Computed values

When an extra Mo atom in densified amorphous SiO2 (charge 0, mean over cells) is calculated with DFT (r2SCAN) (remark: the glass is a bond-switching model), the Bader charge of Mo (at the start of migration) is 1.04 e, the net spin moment (at the start of migration) is 4 μB, the distance from Mo to its nearest atom (at the start of migration) is 1.99 Å and the strain energy of the glass (at the start of migration) is 5.59 eV.